Formula; Case; Theory; Remark; Bader charge on the attacked Sn atom [e]; Bader charge on the leaving O atom [e]
amorphous SnO2; reaction Sn-O + HF → Sn-F + H-O of one molecule with one Sn-O bond, at one 2.02 Å bond picked as typical, with the attacked Sn bonded to 6 O, and the leaving O to 3 Sn at angles of 123° and 139° to the bond, before the molecule comes; r2SCAN+rVV10; a learned potential made the glass; 2.55; -1.26